Calculated properties

r2SCAN gives Sr2NH (strontium nitride hydride) (R-3m) a centroid of the Sr-projected phonon DOS of 130 1/cm, a centroid of the N-projected phonon DOS of 329 1/cm and a centroid of the H-projected phonon DOS of 612 1/cm.
r2SCAN predicts that Sr2Ta2O7 (strontium pyrotantalate) (C2/m) has a centroid of the Sr-projected phonon DOS of 151 1/cm, a centroid of the Ta-projected phonon DOS of 185 1/cm and a centroid of the O-projected phonon DOS of 430 1/cm.
r²SCAN+rVV10 gives Sr3TeS2 (P-3m1) a centroid of the Sr-projected phonon DOS of 117 1/cm, a centroid of the Te-projected phonon DOS of 100 1/cm and a centroid of the S-projected phonon DOS of 191 1/cm.
r2SCAN gives NiCrTiS4 (Imma) a ⟨ω_ph⟩ of 237 1/cm, an equivalent Debye temperature for the first phonon frequency moment of 456 K, a widest gap in the phonon density of states of 31 1/cm, an E_ZPE of 44.2 meV atom⁻¹ and a mass-specific isochoric heat capacity at 298 K of 0.539 J/(g K).
r2SCAN gives CuMgRhO4 (Imma) a centroid of the Cu-projected phonon DOS of 241 1/cm, a centroid of the Mg-projected phonon DOS of 328 1/cm, a centroid of the Rh-projected phonon DOS of 262 1/cm and a centroid of the O-projected phonon DOS of 449 1/cm.
r2SCAN predicts that MgHfNi2Bi2 (I-42d) has a centroid of the Mg-projected phonon DOS of 213 1/cm, a centroid of the Hf-projected phonon DOS of 120 1/cm, a centroid of the Ni-projected phonon DOS of 183 1/cm and a centroid of the Bi-projected phonon DOS of 104 1/cm.
r²SCAN+rVV10 predicts that VW3Se8 (P-6m2) has a ⟨ω_ph⟩ of 191 1/cm, an equivalent Debye temperature for the first phonon frequency moment of 366 K, a widest gap in the phonon density of states of 0 1/cm, an E_ZPE of 35.4 meV atom⁻¹ and a mass-specific isochoric heat capacity at 298 K of 0.224 J/(g K).
r²SCAN+rVV10 gives CuAu-ordered InAlAs2 (P-4m2) a centroid of the In-projected phonon DOS of 126 1/cm, a centroid of the Al-projected phonon DOS of 292 1/cm and a centroid of the As-projected phonon DOS of 175 1/cm.
r2SCAN predicts that SiO2 (silicon dioxide) (R-3) has a centroid of the Si-projected phonon DOS of 614 1/cm and a centroid of the O-projected phonon DOS of 542 1/cm.
r2SCAN gives layered perovskite Rb2MgF4 a centroid of the Rb-projected phonon DOS of 97 1/cm, a centroid of the Mg-projected phonon DOS of 339 1/cm and a centroid of the F-projected phonon DOS of 252 1/cm.
r2SCAN predicts that zincblende zinc sulphide (F-43m) has a centroid of the Zn-projected phonon DOS of 151 1/cm and a centroid of the S-projected phonon DOS of 278 1/cm.
r2SCAN predicts that pyrite-type palladium pernitride has a centroid of the Pd-projected phonon DOS of 148 1/cm and a centroid of the N-projected phonon DOS of 557 1/cm.
r2SCAN predicts that scheelite-type potassium pertechnetate has a centroid of the K-projected phonon DOS of 121 1/cm, a centroid of the Tc-projected phonon DOS of 290 1/cm and a centroid of the O-projected phonon DOS of 431 1/cm.
r²SCAN+rVV10 predicts that RbTbS2 (R-3m) has a centroid of the Rb-projected phonon DOS of 85 1/cm, a centroid of the Tb-projected phonon DOS of 108 1/cm and a centroid of the S-projected phonon DOS of 221 1/cm.
r2SCAN predicts that Dy3NiGaS7 (P63) has a centroid of the Dy-projected phonon DOS of 100 1/cm, a centroid of the Ni-projected phonon DOS of 153 1/cm, a centroid of the Ga-projected phonon DOS of 192 1/cm and a centroid of the S-projected phonon DOS of 247 1/cm.
r²SCAN+U predicts that FeAsO4 (P-1) has a centroid of the Fe-projected phonon DOS of 264 1/cm, a centroid of the As-projected phonon DOS of 325 1/cm and a centroid of the O-projected phonon DOS of 467 1/cm.
r²SCAN+rVV10 gives Ag3SbTe3 (R-3) a centroid of the Ag-projected phonon DOS of 76 1/cm, a centroid of the Sb-projected phonon DOS of 84 1/cm and a centroid of the Te-projected phonon DOS of 94 1/cm.
r2SCAN predicts that Sr6Co(CN2)2N3 (P2_12_12) has a centroid of the Sr-projected phonon DOS of 130 1/cm, a centroid of the Co-projected phonon DOS of 207 1/cm, a centroid of the C-projected phonon DOS of 859 1/cm and a centroid of the N-projected phonon DOS of 455 1/cm.
r2SCAN gives Li2Nb2SeS3 (P3m1) a centroid of the Li-projected phonon DOS of 276 1/cm, a centroid of the Nb-projected phonon DOS of 217 1/cm, a centroid of the Se-projected phonon DOS of 184 1/cm and a centroid of the S-projected phonon DOS of 292 1/cm.
r²SCAN+rVV10 gives BaB2S4 (R-3c) a centroid of the Ba-projected phonon DOS of 75 1/cm, a centroid of the B-projected phonon DOS of 648 1/cm and a centroid of the S-projected phonon DOS of 255 1/cm.
r²SCAN+rVV10 predicts that SrGe2P2 (R-3m) has a ⟨ω_ph⟩ of 177 1/cm, an equivalent Debye temperature for the first phonon frequency moment of 339 K, a widest gap in the phonon density of states of 62 1/cm, an E_ZPE of 32.9 meV atom⁻¹ and a mass-specific isochoric heat capacity at 298 K of 0.394 J/(g K).
r2SCAN predicts that Li3NbO4 (lithium orthoniobate) (Pmn2_1) has a centroid of the Li-projected phonon DOS of 413 1/cm, a centroid of the Nb-projected phonon DOS of 268 1/cm and a centroid of the O-projected phonon DOS of 435 1/cm.
r2SCAN gives Mg4Nb2O9 (P-3c1) a centroid of the Mg-projected phonon DOS of 318 1/cm, a centroid of the Nb-projected phonon DOS of 257 1/cm and a centroid of the O-projected phonon DOS of 453 1/cm.
r²SCAN+rVV10 gives Cs2SiSe4 (C2/m) a centroid of the Cs-projected phonon DOS of 55 1/cm, a centroid of the Si-projected phonon DOS of 372 1/cm and a centroid of the Se-projected phonon DOS of 128 1/cm.
r2SCAN predicts that Ti5Se4 (I4/m) has a centroid of the Ti-projected phonon DOS of 220 1/cm and a centroid of the Se-projected phonon DOS of 165 1/cm.
r²SCAN+U predicts that Ba4Mn3O7(BO3) (Amm2) has a centroid of the Ba-projected phonon DOS of 115 1/cm, a centroid of the Mn-projected phonon DOS of 272 1/cm, a centroid of the B-projected phonon DOS of 879 1/cm and a centroid of the O-projected phonon DOS of 383 1/cm.
r2SCAN gives TbPt2Si2 (I4/mmm) a centroid of the Tb-projected phonon DOS of 97 1/cm, a centroid of the Pt-projected phonon DOS of 85 1/cm and a centroid of the Si-projected phonon DOS of 313 1/cm.
r²SCAN+rVV10 predicts that Ba2S3 (I4_1md) has a centroid of the Ba-projected phonon DOS of 87 1/cm and a centroid of the S-projected phonon DOS of 200 1/cm.
r2SCAN predicts that Rb2Hf3OF12 (R-3m) has a centroid of the Rb-projected phonon DOS of 85 1/cm, a centroid of the Hf-projected phonon DOS of 173 1/cm, a centroid of the O-projected phonon DOS of 523 1/cm and a centroid of the F-projected phonon DOS of 314 1/cm.
r2SCAN predicts that Sr4IrO6 (R-3c) has a centroid of the Sr-projected phonon DOS of 143 1/cm, a centroid of the Ir-projected phonon DOS of 184 1/cm and a centroid of the O-projected phonon DOS of 370 1/cm.
r2SCAN predicts that β-zinc metaphosphate has a centroid of the Zn-projected phonon DOS of 184 1/cm, a centroid of the P-projected phonon DOS of 645 1/cm and a centroid of the O-projected phonon DOS of 529 1/cm.
r2SCAN gives Ti2Pt2InSb (I-42d) a centroid of the Ti-projected phonon DOS of 226 1/cm, a centroid of the Pt-projected phonon DOS of 121 1/cm, a centroid of the In-projected phonon DOS of 148 1/cm and a centroid of the Sb-projected phonon DOS of 155 1/cm.